DFT results

Task: estimate the r²SCAN result for the 237Np Mössbauer spectrum of NpMo2O6 (space group P42/mnm).
Answer: isomer shift against NpAl2 (Np) -21 mm/s